Simulation summary

crystal & symmetry & theory & result \\
\hline
USn2F8 & C2/m & r²SCAN+rVV10 & 6d-projected electron count per U site in the occupied bands 1.1; occupied U 6d band center relative to the valence band maximum -6.51 eV; 5f-projected electron count per U site in the occupied bands 2.7; occupied U 5f band center relative to the valence band maximum -1.17 eV; 5s-projected electron count per Sn site in the occupied bands 1.8; occupied Sn 5s band center relative to the valence band maximum -4.55 eV \\
triclinic Cu$_2$MnTi$_3$P$_6$O$_{24}$ & P1 & r²SCAN+U & 3d-projected electron count per Cu site in the occupied bands 9.5; occupied Cu 3d band center relative to the Fermi level -2.87 eV; 3d-projected electron count per Mn site in the occupied bands 4.8; occupied Mn 3d band center relative to the Fermi level -4.61 eV; 3d-projected electron count per Ti site in the occupied bands 1.9; occupied Ti 3d band center relative to the Fermi level -5.84 eV \\
LuCuB5O10 & Ibam & r²SCAN+U & 5d-projected electron count per Lu site in the occupied bands 1.1; occupied Lu 5d band center relative to the valence band maximum -3.78 eV; 4f-projected electron count per Lu site in the occupied bands 14; occupied Lu 4f band center relative to the valence band maximum -2.02 eV; 3d-projected electron count per Cu site in the occupied bands 9.2; occupied Cu 3d band center relative to the valence band maximum -3.00 eV \\
Au2HfIn & P4/mmm & r²SCAN & 5d-projected electron count per Au site in the occupied bands 9.6; occupied Au 5d band center relative to the Fermi level -5.30 eV; 5d-projected electron count per Hf site in the occupied bands 3.1; occupied Hf 5d band center relative to the Fermi level -2.89 eV; 5s-projected electron count per In site in the occupied bands 1.2; occupied In 5s band center relative to the Fermi level -5.91 eV \\